{"compound": "ZrSiO4", "space_group": "I41/amd", "system": "Ru on Zr's site", "method": "DD-RSH-CAM", "remark": "less sure for a partly filled d or f shell", "transition level above valence band (+2/+1) [eV]": 0.67, "transition level below conduction band (+2/+1) [eV]": 7.33, "transition level above valence band (+1/0) [eV]": 1.99, "transition level below conduction band (+1/0) [eV]": 6.01, "transition level above valence band (0/-1) [eV]": 2.79, "transition level below conduction band (0/-1) [eV]": 5.21}
{"compound": "single Ga atom adsorbed on Ir(100)", "method": "transition-state theory on RPBE with r2SCAN+rVV10's prefactor", "remark": "the same calculation in r2SCAN+rVV10 missed its lab check on barriers; the prefactor is assumed, and may be tenfold off", "rate per path of exchange with a surface atom (25 °C) [s⁻¹]": 3.7e-10, "rate per path of exchange with a surface atom (100 °C) [s⁻¹]": 1.1e-05, "rate per path of exchange with a surface atom (250 °C) [s⁻¹]": 1.4, "rate per path of exchange with a surface atom (400 °C) [s⁻¹]": 920}
{"compound": "TaBr5* → TaBr4* + Br* on Al-terminated Al3Ta(110) with 7.2 Br nm⁻² preadsorbed", "system": "surface cell area 1.4 nm²", "method": "harmonic transition-state theory on rev-vdW-DF2", "remark": "this method missed its lab check on clean surfaces' barriers; the layer has a lower arrangement that the search missed; the surface itself rearranges; the layer rearranges into a higher form than its reference, and a lower one may exist; may include a further rebuilding of the surface; only an estimate, as no saddle converged; may be too fast, as any rise to the separated fragments isn't counted", "log10 of the reaction probability per collision from the gas (300 °C, if the layer doesn't block it)": -9.2}
{"compound": "cubic ZnTe", "space_group": "F-43m", "system": "V_{Te}–V_{Te}, lowest-energy structure taken separately for each charge", "method": "DD-r2SCAN", "remark": "not checked against measurements", "lowest principal value of the elastic dipole (positive if it expands the crystal) (charge 0) [eV]": -11.5, "middle principal value of the elastic dipole (positive if it expands the crystal) (charge 0) [eV]": -7.6, "highest principal value of the elastic dipole (positive if it expands the crystal) (charge 0) [eV]": -3.6}
{"compound": "a Ge dangling bond (backed by three Ge) near the interface of SiO2 on Ge(001)", "system": "1.1 Å into the Ge from interface 2, total charge 0, reaction: Ge-H → bare Ge + H in a nearby bond", "method": "r2SCAN meta-GGA", "remark": "one path at one site in one model; not checked against measurements", "forward barrier [eV]": 1.90}
{"compound": "α-quartz GeO2", "system": "F_{O}–Hf_{Ge}, charge 0, spin 1/2, about C1 symmetry, nucleus: O with 2 Ge at 1.74 to 1.77 Å, 1.77 Å from the atom with the most spin, the lower in isotropic coupling's size of 2 such", "method": "HSE06 hybrid DFT", "remark": "this charge is never the stable one", "net p spin on the atom (in its PAW sphere) [electrons]": 0.049}
{"compound": "monoclinic HfO2", "space_group": "P21/c", "system": "S on O's site next to W on Hf's site, charge +1, spin 1/2, on the O site with 4 Hf at a mean 2.20 Å, about C1 symmetry, nucleus: Hf with 7 O at 2.05 to 2.24 Å, 3.42 Å from the atom with the most spin", "method": "PBEsol on HSE06 geometries", "net spin on the atom (in its Voronoi cell) [electrons]": 0.008}
{"compound": "β-Si3N4(0001) (NH2: 6.0 nm⁻², NH: 6.0 nm⁻²)", "system": "etch step (*N)2(*NH)Si(SH) + HCl(g) → (*N)2(*NH)SiCl + H2S(g) (HCl replacing SH), 1.50 nm² surface cell", "method": "r2SCAN+rVV10", "remark": "not checked against measurements; a proton is already shared or passed in the adsorbed state", "adsorption energy before reaction (negative if bound) [eV]": -1.01}
{"compound": "wurtzite-structure GaN with 16.7% of its cation sites occupied by Fe", "system": "zero external stress, random alloy modelled by one Ga40Fe8N48 SQS, no domain walls", "method": "HSE06 hybrid DFT", "remark": "the same calculation in r2SCAN+rVV10 missed its lab check; an electronic state is unsure", "piezoelectric constant d33 [pm/V]": 2.9, "piezoelectric constant d31 [pm/V]": -1.4, "piezoelectric constant d15 [pm/V]": -2.6, "piezoelectric constant d33,f of a clamped film (along c) [pm/V]": 2.05}
{"compound": "the aqueous oxidation of the Si-Ge bond of SiH(OH)2-GeH3 (a cluster model of SiGe) by H2O2 with HCl", "system": "3 further explicit waters, etchant at 1 mol/L, its parts already together, multistep oxidation", "method": "r2SCAN-D4/SMD//B3LYP-D4", "remark": "this method missed its lab check; ωB97M-V's barriers for Ge and SiGe are far above those from measured etch rates", "Gibbs energy barrier at 25 °C (largest rise from the reactants or any minimum reached first) [kJ/mol]": 46.4, "log10 of the Eyring rate per bond in s⁻¹ (25 °C, 1 mol/L of preassociated etchant)": 4.7}
{"compound": "wurtzite GaN", "space_group": "P63mc", "system": "Al on Ga's site next to Mn on Ga's site, charge +1, spin 3/2, about C1 symmetry, nucleus: Ga with 4 N at 1.93 to 2.00 Å, 3.22 Å from the atom with the most spin", "method": "HSE06 hybrid DFT", "quadrupole coupling eQVzz/h of ⁶⁹Ga [MHz]": 15.4, "field-gradient asymmetry η": 0.25, "net spin on the atom (in its Voronoi cell) [electrons]": 0.011, "net s spin on the atom (in its PAW sphere) [electrons]": 0.005, "net p spin on the atom (in its PAW sphere) [electrons]": 0.008}
{"compound": "H2F3⁻ attack on a Si(OSiH3)3-OSiH3 cluster representing SiO2 with Si–O bond rupture in aqueous medium", "system": "3 added explicit waters, c(etchant) = 1 mol/L, along the associative path", "method": "PBE0-D3(BJ)/SMD//B3LYP-D4", "remark": "this method missed its lab check; the change with temperature is unreliable", "log10 of the Eyring rate per bond in s⁻¹ (80 °C, 1 mol/L of etchant)": 1.9}
{"compound": "cubic NbC", "space_group": "Fm-3m", "system": "vacancy-assisted Ni migration, occupying the C lattice site, associated with a missing C atom", "method": "RPBE on r2SCAN geometries", "remark": "not checked against measurements; the ideal crystal is unstable in this method; activation energies built on it missed their lab check", "migration barrier (in all three dimensions) [eV]": 2.36, "top of the highest hop in which the guest moves (above the lowest guest-vacancy pair) [eV]": 1.68}
{"compound": "α-BeO", "system": "V_{O} defect, spin magnetic moments of 1 and 0 μB in charge states +1 and 0, respectively", "method": "HISS", "remark": "such barriers missed their lab check, and real ones can be far lower", "Marcus capture barrier (electron capture at charge +1) [eV]": 2.15, "classical capture barrier from the configuration-coordinate curves (hole capture at charge 0) [eV]": 1.08, "Marcus capture barrier (hole capture at charge 0) [eV]": 1.11}
{"compound": "amorphous Ga-Zn oxide (Ga:Zn = 5:1)", "system": "O atom (bonded to 4 Ga at 1.88 to 2.21 Å), defect-free, quenched sample 5", "method": "LAK on r2SCAN geometries", "remark": "such values missed their lab check; a learned potential made the glass", "quadrupole coupling C_Q of ¹⁷O [MHz]": 2.72}
{"compound": "reaction Ni(iPr-amd)2(g) + AlI3(g) + 1/2 H2(g) → NiAl(s) + 2 CH3CH(CH3)NC(CH3)NC(CH3)CH3(g) + 3 HI(g)", "system": "iPr-amd: N,N'-diisopropylacetamidinate", "method": "r2SCAN+rVV10//rev-vdW-DF2", "remark": "this method missed its lab check, putting depositions too far uphill", "electronic reaction energy [eV]": 2.55, "reaction free energy with each gas at 1 bar (200 °C) [eV]": 0.14, "reaction free energy with each gas at 1 bar (300 °C) [eV]": -0.29, "reaction free energy with each gas at 1 bar (400 °C) [eV]": -0.70}
{"compound": "MoO2Br2* → MoOBr2* + O* on Mo(321) precovered with 7.2 CH3/nm²", "system": "surface cell area 1.11 nm²", "method": "harmonic transition-state theory on RPBE//rev-vdW-DF2", "remark": "the layer rearranges into a higher form than its reference, and a lower one may exist; the barrier may be too high, as the path starts above the reactants' lowest state; the search may have missed a lower arrangement of the layer; may be too fast, as any rise to the separated fragments isn't counted", "log10 of the forward rate constant in s⁻¹ (200 °C)": 1.0, "log10 of the forward rate constant in s⁻¹ (300 °C)": 3.1, "log10 of the forward rate constant in s⁻¹ (400 °C)": 4.5}
{"compound": "(101)-oriented alpha-cristobalite SiO2 with 4.9 Q3 Si-OH surface sites per nm²", "system": "band of the torsion of OH bonded to Hf (one mode per cell) at the reacting site after the step Hf-O-H* + AlMe3 → Hf-O-AlMe2* + CH4 (earlier: HfCl4 binds at O-H and loses Cl as HCl, then H2O replaces the grafted group's Cl with OH, releasing HCl (three times)), cell area 1.6 nm²", "method": "r2SCAN+rVV10", "remark": "not checked against measurements; the product may have lower forms; less sure, as it couples to atoms that were held", "infrared intensity (per cell, field normal to the surface) [km/mol]": 23}
{"compound": "amorphous InGaZnO4 slab bearing 6.9 OH per square nanometer of surface", "system": "band of the bend of OH bonded to Ga (the higher in wavenumber of 2 such; one mode per cell) at the reacting site before the step O-HfCl3* + H2O → O-HfCl2(OH)* + HCl (earlier: HfCl4 binds at O-H and loses Cl as HCl), cell area 1.2 nm²", "method": "rev-vdW-DF2", "remark": "such values missed their lab check in r2SCAN+rVV10; one small patch, and a learned potential made the glass; other bonds also changed, which the equation doesn't show", "harmonic wavenumber [cm-1]": 994}
{"compound": "F at a subsurface interstitial site of Si-terminated PtSi(011)", "system": "cell axes with b < a < c, 1.3 F/nm², most stable site within the top 2.37 Å", "method": "rev-vdW-DF2", "height of F above the clean surface's top atoms [Å]": -2.56, "distance from F to the nearest Si [Å]": 1.71, "Bader charge of F [e]": -0.87}
{"compound": "corundum (Al2O3)", "system": "C_{O}–Si_{Al}, charge +2, spin 1/2, about C1 symmetry, nucleus: Al with 6 O at 1.83 to 2.01 Å, 2.95 Å from the atom with the most spin", "method": "HSE06 hybrid DFT", "remark": "the isotropic part lacks core polarization", "isotropic ²⁷Al hyperfine coupling a [MHz]": 15.8, "axial ²⁷Al hyperfine coupling b (A∥ = a + 2b) [MHz]": 1.64}
{"compound": "V_O–2H complex near the HfO2/Si(001) interface", "system": "6.5 Å deep in a-HfO2 from interface 1 (top (001) surface of Si)", "method": "TASK", "remark": "one site in one model; a metastable level in HSE06; the passivant doesn't stay bonded at the defect; an unsure charge correction; its depth differs with its charge; the same calculation in HSE06 missed its lab check", "transition level above valence band of Si (+4/+3) [eV]": 0.49}
{"compound": "Ge(100)-(2×1), with one SH and one H on each dimer, and every SH on the same side of the row", "system": "C atom (in C2H5Zn; bonded to 3 H and C) of the adsorbed product of the step S-H* + ZnEt2 → S-ZnEt* + C2H6, coverage 0.78 per nm²", "method": "HSE06 ΔSCF on r2SCAN+rVV10 geometries", "remark": "its lab check passed, but had no case like this; the product may have lower forms", "core-level C 1s binding energy (from the vacuum level of the adsorbate-free surface, calibrated to one measured line) [eV]": 289.34}
{"compound": "amorphous 2:1:1 indium-gallium-zinc oxide", "system": "O atom (of those within 4 Å) whose 1s level changes most at an O vacancy holding one H (charge -1; with two electrons trapped on metals)", "method": "LAK ΔSCF on r2SCAN geometries", "remark": "not checked against measurements; a learned potential made the glass; without the cell's charged background, about 0.2 eV higher per unit of positive charge; most sites may ionize in a larger cell; some sites aren't minima in HSE06; some sites include a lasting rearrangement of the glass; most sites are probably less stable than at charge +1", "core-level O 1s binding-energy shift (relative to its element's mean in the defect-free film, mean over the 3 sites where it's bonded to 3 In and 1 Zn) [eV]": -0.37, "core-level O 1s binding-energy shift (relative to its element's mean in the defect-free film, mean over the 5 sites where it's bonded to 1 In, 1 Ga and 1 Zn) [eV]": -0.34}
{"compound": "Si-Si scission by F⁻(aq) (Si model cluster: SiH(SiH3)2-SiH3)", "system": "no further explicit waters, etchant at 1 mol/L, associative path", "method": "LC-ωPBE-D3(BJ)/SMD//B3LYP-D4", "remark": "this method missed its lab check; with so few waters the separated reactants lie too high, so the etchant seems too reactive", "Gibbs energy of the reactant complex relative to the separated reactants (25 °C) [kJ/mol]": 8.2, "Gibbs energy of the first transition state relative to the separated reactants (Si-F forms, 25 °C) [kJ/mol]": 11.4, "Gibbs energy of the intermediate relative to the separated reactants (adduct, 25 °C) [kJ/mol]": -8.3, "Gibbs energy of the product complex relative to the separated reactants (25 °C) [kJ/mol]": 53.3}
{"compound": "Bi diffusion along the Σ11 (113)[1-10] symmetric tilt grain boundary in fcc Cu", "method": "r2SCAN meta-GGA", "remark": "this method missed its lab check", "migration barrier of the pair of substitutional Bi and a vacancy on Cu sites (along [1-10]) [eV]": 1.21, "migration barrier of the pair of substitutional Bi and a vacancy on Cu sites (along [33-2]) [eV]": 1.42}
{"compound": "CuAu-type In0.5Ga0.5As", "system": "Be_{Ga}–V_{As}, In and Ga in alternate (001) planes (the real alloy is mostly random), charge +2, Cs symmetry, local vibrational mode: the 2nd highest of 3", "method": "r2SCAN meta-GGA", "share of the mode's kinetic energy (on the defect's Be)": 0.93, "share of the mode's kinetic energy (on an As 2.23 Å from the defect's Be, the higher in share of 2 such)": 0.03, "share of the mode's kinetic energy (on an As 2.23 Å from the defect's Be, the lower in share of 2 such)": 0.03, "angle of the motion from the c axis (for the defect's Be) [degrees]": 90}
{"compound": "OH⁻ attack on a Ge(OH)3-OGe(OH)3 cluster representing GeO2 with Ge–O bond rupture in aqueous medium", "system": "2 added explicit waters, c(etchant) = 1 mol/L, along the associative path", "method": "r2SCAN-D4/SMD//B3LYP-D4", "remark": "this method missed its lab check", "Gibbs energy of the reactant complex relative to the separated reactants (25 °C) [kJ/mol]": -45.4, "Gibbs energy of the first transition state relative to the separated reactants (Ge-O forms and H transfer, 25 °C) [kJ/mol]": -31.8, "Gibbs energy of the intermediate relative to the separated reactants (adduct, 25 °C) [kJ/mol]": -49.1, "Gibbs energy of the second transition state relative to the separated reactants (Ge-O breaks, 25 °C) [kJ/mol]": -18.4, "Gibbs energy of the product complex relative to the separated reactants (25 °C) [kJ/mol]": -39.2}
{"compound": "reaction 6 AlH3(N(CH3)3)(g) + RuO4(g) → RuAl6(s) + 6 N(CH3)3(g) + 5 H2(g) + 4 H2O(g)", "method": "r2SCAN+rVV10//rev-vdW-DF2", "remark": "this method missed its lab check, putting depositions too far uphill", "electronic reaction energy [eV]": -9.37, "reaction free energy with each gas at 1 bar (200 °C) [eV]": -13.80, "reaction free energy with each gas at 1 bar (300 °C) [eV]": -14.80, "reaction free energy with each gas at 1 bar (400 °C) [eV]": -15.80}
{"compound": "amorphous Si2N2O surface bearing 1.7 NH2 groups, 3.4 OH groups and 3.4 NH groups per square nanometer", "system": "etch step (*N)(*O)2Si(NH2) + HF(g) → (*N)(*O)SiF(NH2) + *OH (HF breaking the Si-O back bond), central Si with r(Si–O) = 1.63, 1.64 Å and r(Si–N) = 1.71, 1.72 Å before reaction, scissile bond 1.63 Å, A_cell = 1.18 nm²", "method": "r2SCAN+rVV10", "remark": "not checked against measurements; one patch of a glass that a learned potential made; one site of one small amorphous model; the surface is metastable, as it has a lower form", "adsorption energy before reaction (negative if bound) [eV]": -0.99, "reaction energy (from the separated reactants to the product, at the best site found) [eV]": -0.65}
{"compound": "amorphous gallium-zinc oxide (1:2 Ga:Zn)", "system": "O atom (bonded to 2 Ga and 1 Zn; 2.91 Å from the defect) at interstitial H (charge +1; as a hydroxyl; nearest metals Zn at 2.3 Å, Zn at 2.5 Å, Ga at 2.6 Å, Zn at 2.8 Å and Ga at 2.9 Å)", "method": "r2SCAN meta-GGA", "remark": "not checked against measurements; a learned potential made the glass; includes a lasting rearrangement of the glass; without the cell's charged background, about 0.2 eV higher per unit of positive charge; with the core hole its sign may differ", "initial-state O 1s binding-energy shift (relative to its element's mean in the defect-free film) [eV]": -0.22, "initial-state O 1s binding-energy shift (relative to the same atom without the defect) [eV]": 0.01}
{"compound": "breaking of the germanium–oxygen bond of Ge(OH)3-OSiH3, a cluster mimicking the oxide formed from SiGe, by the F⁻ ion in water", "system": "1 further explicit water, etchant at 1 mol/L, associative path", "method": "ωB97M-V/SMD//B3LYP-D4", "remark": "this method missed its lab check; with so few waters the separated reactants lie too high, so the etchant seems too reactive", "Gibbs energy of the reactant complex relative to the separated reactants (25 °C) [kJ/mol]": -11.4, "Gibbs energy of the first transition state relative to the separated reactants (Ge-F forms, 25 °C) [kJ/mol]": -5.8, "Gibbs energy of the intermediate relative to the separated reactants (adduct, 25 °C) [kJ/mol]": -38.9, "Gibbs energy of the second transition state relative to the separated reactants (Ge-O breaks, 25 °C) [kJ/mol]": 22.2, "Gibbs energy of the product complex relative to the separated reactants (25 °C) [kJ/mol]": -24.9}